First-principles data

HSE06 gives In substituting for Sn (9-fold site) in Sr3Ga2Sn3 [P21/m] (1 in 12) a substitution energy of 0.30 eV.

PBEsol predicts that P substituting for N (next to 6 Ta) in Ta2NbCN2 [P3m1] (1 in 8) has a substitution energy of 2.83 eV.

HSE06+D3(BJ) predicts that P substituting for S (site 2 of 3) in W2S3Se [P1] (1 in 18) has a substitution energy of 2.00 eV.

r²SCAN+rVV10 gives Cd substituting for Mg in Mg6Si2N [Fm-3m] (1 in 48) a substitution energy of 0.95 eV.

PBEsol gives Pb substituting for Pd in PdSe2 [Pa-3] (1 in 8) a substitution energy of 0.89 eV.

optB88-vdW predicts that substitutional cadmium on the gallium site (Cd_{Ga}) in tetragonal SrCuGa2Al [I-4m2, No. 119] (substituted fraction x = 1/10) (remark: doubtful: it includes the strain energy of another functional's geometry) has a substitution energy of 0.62 eV.

PET-OMat-S (machine-learned potential) predicts that substitutional lead on the gallium site (Pb_{Ga}) (next to 8 Ga and 4 Mn) in tetragonal Mn2Ga3 [P4/m, No. 83] (substituted fraction x = 1/18) has a substitution energy of 2.07 eV.

LDA predicts that substitutional boron on the aluminum site (B_{Al}) in hexagonal Zr5AlSn3 [P6_3/mcm, No. 193] (substituted fraction x = 1/4) (remark: doubtful: it includes the strain energy of another functional's geometry) has a substitution energy of -0.29 eV.